Simulation summary

Na2TeO4 (Fddd); DFT-PBE (remark: without LO-TO splitting); top optical phonon: 777 cm-1
W2CrO9 (P4/mmm); PET-OMat-S (machine-learned potential); elastic constant C44: 59.48 GPa
Pd<sub>2</sub>Si (#194), P = 1.5 GPa; SCAN; density of states within about 0.2 eV of the Fermi level: 0.424 states/eV per atom
HfPtS<sub>2</sub>Se<sub>2</sub> (#156); PBE+D3(BJ); density: 7.507 g/cm³; mean distance to the nearest neighbour: 2.529 Å; lattice constant a: 3.661 Å; lattice constant c: 11.35 Å; mean distance from the Hf site to its 6 nearest neighbours: 2.554 Å